Computed values

The reaction Na-O + HF → Na-F + H-O of one molecule with one Na-O bond in Na₂Si₂O₅ in the amorphous state (at one 2.24 Å bond picked as typical, with the attacked Na bonded to 5 O, and the leaving O to 1 Si and 4 Na at angles of 96°, 99°, 101° and 170° to the bond) was studied in PBE0-D3(BJ) on r²SCAN+rVV10 geometries (remark: a learned potential made the glass; the molecule falls apart with no barrier; the attacked bond doesn't fully break), where its calculated HOMO–LUMO gap of the product cell at Γ equals 6.10 eV.
The reaction Zn-O + CH3OH → Zn-OCH3 + H-O of one molecule with one Zn-O bond in Zn₂SiO₄ in the amorphous state (one scissile bond of 3.34 Å picked for a low-energy TS, attacked Zn centre bearing 3 O, departing O bearing 1 Si and 2 Zn at 65°, 113° and 139° to the scissile bond) was studied in PBE0-D3(BJ) on r²SCAN+rVV10 geometries (remark: a learned potential made the glass; the molecule splits at another bond first; the attacked bond doesn't fully break), where its calculated HOMO–LUMO gap of the product cell at Γ equals 4.91 eV.
Within PBE0-D3(BJ) on r²SCAN+rVV10 geometries, the reaction Si-C + H2S → Si-SH + H-C of one molecule with one Si-C bond in organosilicate glass (SiCOH) with 25% of the bridging O atoms replaced by CH₂ (Si₃₂C₁₆O₄₈H₃₂ supercell) (single site chosen for a low-energy transition state: bond length 1.87 Å, Si under attack with 2 O and 2 C neighbors, departing C with 2 H and 2 Si neighbors and angles to the bond of 109°, 110° and 111°) (remark: the glass is a bond-switching model) is found to have a calculated Γ-point band gap of the cell before the molecule is introduced of 7.17 eV, a calculated cell bandgap at the Γ point with the molecule adjacent, prior to reaction of 7.13 eV, a calculated gamma-point energy gap of the simulation cell at the TS geometry of 5.84 eV and a calculated HOMO–LUMO gap of the product cell at Γ of 6.71 eV.
The reaction Si-Si + HBr → Si-Br + H-Si of one molecule with one Si-Si bond in amorphous SiC:H with a hydrogen content of 42 at.% (simulation cell Si₄₀C₄₄H₆₀) (for cleavage of one typical 2.39 Å bond between the Si under attack (bound to 1 H, 2 C, 1 Si) and the departing Si (bound to 2 C, 2 Si, at 95°, 115° and 130° to that bond)) was studied in PBE0-D3(BJ) on r²SCAN+rVV10 geometries (remark: the glass is a bond-switching model; the highest of 2 saddles), where its calculated gamma-point energy gap of the simulation cell at the TS geometry equals 3.79 eV.